DFT results

HSE gives orthorhombic Ga2In2Mg4SrBa [Amm2] a polycrystalline longitudinal sound velocity of 4.187 km s⁻¹, a shear sound speed (polycrystalline) of 2.520 km s⁻¹ and a Debye temperature derived from elastic moduli of 275.8 K.
PET-MAD-S 1.6 (machine-learned potential) predicts that Sr2Sn [Fm-3m] has a polycrystalline longitudinal sound velocity of 3.397 km s⁻¹, a shear sound speed (polycrystalline) of 2.011 km s⁻¹ and a Debye temperature derived from elastic moduli of 189.1 K.
GFN1-xTB (tight binding) gives triclinic GaAl3PAs2Sb [P1] a polycrystalline longitudinal sound velocity of 4.999 km s⁻¹, a shear sound speed (polycrystalline) of 2.619 km s⁻¹ and a Debye temperature derived from elastic moduli of 307.3 K.
GGA-PBEsol predicts that monoclinic AlZn3Y2 [Cm] has a polycrystalline longitudinal sound velocity of 4.969 km s⁻¹, a shear sound speed (polycrystalline) of 2.916 km s⁻¹ and a Debye temperature derived from elastic moduli of 357.6 K.
PET-MAD-S 1.6 (machine-learned potential) predicts that cubic BeNaRb2F6 [Fm-3m] has a polycrystalline longitudinal sound velocity of 4.377 km s⁻¹, a shear sound speed (polycrystalline) of 2.264 km s⁻¹ and a Debye temperature derived from elastic moduli of 317.1 K.
PET-OMAD-S (machine-learned potential) predicts that Pd3In [Pm-3m] has a polycrystalline longitudinal sound velocity of 4.306 km s⁻¹, a shear sound speed (polycrystalline) of 1.926 km s⁻¹ and a Debye temperature derived from elastic moduli of 258.6 K.
GGA-PBEsol predicts that tetragonal Pd8SiGe3 [I4mm] has a polycrystalline longitudinal sound velocity of 4.834 km s⁻¹, a shear sound speed (polycrystalline) of 2.127 km s⁻¹ and a Debye temperature derived from elastic moduli of 290.3 K.
PET-OMAD-S (machine-learned potential) predicts that cubic AlLiGe [F-43m] has a polycrystalline longitudinal sound velocity of 5.924 km s⁻¹, a shear sound speed (polycrystalline) of 3.623 km s⁻¹ and a Debye temperature derived from elastic moduli of 457.8 K.